| Crystal | Space group | Case | Method | Net moment [μB/atom] |
|---|---|---|---|---|
| Bi2RuAlO6 | R3 | cell parameters taken from Bi2RuFeO6 | PBE+U | 0.1 |
| Co4ZnGe3 | R3 | - | optB88-vdW | 0.2 |
| MoVS2Se2 | P-6m2 | +2.4% biaxial strain in (0001), no Poisson relaxation | SCAN | 0.2 |
| Y3Co2Ni7 | R-3m | - | DFT (PBE) | 0.3 |